- WMg$_{6}$ in Fm$\bar{3}$m, cubic: OFR2 density of states within about 0.2 eV of the Fermi level 1.116 states/eV per atom